Simulation summary

Q: What does ωB97X-D3(BJ) give for gaseous AsH2(vinyl)⁺ (doublet, cation of: vinylarsine)?
A: The As-H distance (center to ligand) is 1.495 Å, the As-C distance (center to ligand) is 1.857 Å, the smallest C-As-H angle is 111 degrees, the largest C-As-H angle is 112 degrees and the H-As-H angle is 110 degrees.

Task: estimate the ωB97X-D3(BJ) result for gaseous AsHF2 (name: difluoroarsine).
Answer: As-H distance 1.532 Å, As-F distance (center to ligand) 1.735 Å, F-As-F angle 97 degrees and F-As-H angle 94 degrees

Q: What does ωB97X-D3(BJ) give for gaseous AsH(SiH3)⁻ (singlet, anion of: hydrido(silyl)arsenic)?
A: The As-H distance (center to ligand) is 1.532 Å, the As-Si distance is 2.282 Å and the H-As-Si angle is 92 degrees.